Computed values

| Compound | Theory | Remark | Fractional contribution of the additive to the nitride etch rate | E_TS (additive-assisted, on oxide) [eV] | log10 nitride ER (nm/min) | log₁₀ of the nitride selectivity S_nitride |
|---|---|---|---|---|---|---|
| HF with trifluoroacetic acid, 180 °C, 1000 Pa | PBE-D3 | the pressure is the additive's, beside 1,000 Pa of HF | 0.90 | 0.03 | 0.51 | 5.32 |